Calculated properties

compound & symmetry & case & functional & remark & result \\
\hline
LiAuH2 & R-3m & (11-20) surface, 11.0 Å film & HSE06 & - & valence band maximum below the vacuum level 5.21 eV \\
AgInZrTe3 & P21/m, no. 11 & (010) face, 8.2 Å thin film & PBEsol & - & valence band maximum below the vacuum level 4.99 eV \\
Sn7Si5 & Cm, no. 8 & - & PET-OMat-S (machine-learned potential) & - & G_Hill 23.47 GPa; Hill Young's modulus E_H 59.34 GPa; largest normal-mode wavenumber at the simulation cell's Brillouin-zone center 384.9 1/cm; mixing enthalpy (reference states: Si and Sn, both in space group Cmcm) 128.9 meV per atom; ν_H 0.264; hardness (Vickers, empirical estimate) 3.544 GPa \\
Sn2PtSe6 & P-31m, no. 162 & 2D sheet, thickness 1 layer & r²SCAN+rVV10+SOC & - & E_form -0.39 eV atom⁻¹ \\
Ti5MnIr6 & P2/m & - & HISS & not the ground state & calculated VBM–CBM gap 0.00 eV \\
BaVNiAsP & C2221 & - & PBEsol & - & average volume per atom 19.5 Å³/atom \\
CaCu4Zn2 & I4/mmm, no. 139 & (101) face, 7.8 Å thin film & PBEsol & - & E_vac − E_F 4.46 eV \\
Hg2SnGeAsP3 & P1, no. 1 & - & BEEF-vdW & - & average volume per atom 26.0 Å³/atom \\